Zn9Se8Cl2 in P-4m2 by r²SCAN+rVV10 -> K0 46 GPa
ThHf2O6 in C2/m by r²SCAN -> K0 147 GPa
Rh-Sn compound RhSn in P6/mmm by r²SCAN -> K0 150 GPa
Sn(PO4)F in C2/c by r²SCAN -> K0 71 GPa